Formula & Symmetry & Case & Theory & Remark & W$_{sep}$(with P) − W$_{sep}$(pure) per P atom for rigid cleavage [eV] & Rigid-block cohesive strength estimated at the separation of maximum traction in r2SCAN [GPa] & Estimated change in peak cohesive stress (σ$_{max}$ − σ$_{max}$,pure)/σ$_{max}$,pure at the r2SCAN peak-traction opening [%] \\
\hline
cubic elemental rhodium & #225 & cleavage through a sheet of P on Rh sites in the (111) plane, 4.0 P per nm² or 1 per 4 primitive cells of the plane, neutral cell, cut between atomic planes 2.19 Å apart & r²SCAN+rVV10 on r²SCAN geometries & not checked against measurements & -1.12 & 32.0 & -13.8 \\